Calculated properties

formula	symmetry	functional	ΔHf [eV atom⁻¹]
Sn2HgSe3	P-3m1	DFT (PBE)	-0.20